First-principles data

crystal  case  theory  remark  increase in infrared intensity per cell (equivalent single line of the same height) [km/mol]
OH-terminated α-cristobalite SiO2(101) with 4.9 single Si-OH groups per nm²  gain peak (mostly the antisymmetric O-C stretch of CH bonded to two O) in the infrared difference spectrum (after less before, reacting groups only, field normal to the surface, 20 cm-1 line width) of the step O-HfCl3* + HCOOH → O-HfCl2(O2CH)* + HCl (earlier: HfCl4 binds at O-H and loses Cl as HCl), simulation cell of 1.6 nm²  r²SCAN+rVV10  not checked against measurements; the product may have lower forms  77